Simulation summary

HfZrO4 (Pc), N on O's site next to W on Hf's site, polar orthorhombic phase, Hf and Zr in alternate (001) planes, charge -1, spin 1, on the O site with 2 Hf and 2 Zr at a mean 2.19 Å, about C1 symmetry, nucleus: Hf with 6 O at 2.06 to 2.24 Å and 1 N at 2.19 Å, 3.42 Å from the atom with the most spin by HSE06 hybrid DFT (remark: hardly checked against measurements for such a metal; the isotropic part lacks core polarization) => principal ¹⁷⁷Hf hyperfine value (smallest in size) 12.9 MHz, principal ¹⁷⁷Hf hyperfine value (middle in size) 13.4 MHz, principal ¹⁷⁷Hf hyperfine value (largest in size) 14.7 MHz
monoclinic HfO2 (P21/c), S on O's site next to a vacancy of O, charge +1, spin 1/2, on the O site with 3 Hf at a mean 2.08 Å and the O site with 3 Hf at a mean 2.08 Å, about C1 symmetry, nucleus: Hf with 7 O at 2.04 to 2.24 Å, 3.47 Å from the atom with the most spin by HSE06 hybrid DFT (remark: hardly checked against measurements for such a metal; the orbital term is left out, and may be large; the isotropic part lacks core polarization) => principal ¹⁷⁷Hf hyperfine value (smallest in size) 12.2 MHz, principal ¹⁷⁷Hf hyperfine value (middle in size) 12.6 MHz, principal ¹⁷⁷Hf hyperfine value (largest in size) 13.7 MHz
HfSiO4 (I41/amd), La on Hf's site next to interstitial H, charge +1, spin 1/2, about C1 symmetry, nucleus: Hf with 8 O at 2.03 to 2.30 Å, 2.08 Å from the atom with the most spin by HSE06 hybrid DFT (remark: the defect's images may have set the spin's place; the isotropic part lacks core polarization) => principal ¹⁷⁷Hf hyperfine value (smallest in size) -16.6 MHz, principal ¹⁷⁷Hf hyperfine value (middle in size) -17.7 MHz, principal ¹⁷⁷Hf hyperfine value (largest in size) -18.9 MHz
quartz (silica) (No. 154), oxygen–hafnium defect pair (O<sub>i</sub>–Hf<sub>Si</sub>), charge +2, spin 1, about C1 symmetry, nucleus: Hf with 6 O at 1.89 to 2.62 Å, part of the defect, 3.44 Å from the atom with the most spin by HSE06 hybrid DFT (remark: the isotropic part lacks core polarization) => principal ¹⁷⁷Hf hyperfine value (smallest in size) -0.64 MHz, principal ¹⁷⁷Hf hyperfine value (middle in size) -0.74 MHz, principal ¹⁷⁷Hf hyperfine value (largest in size) -0.76 MHz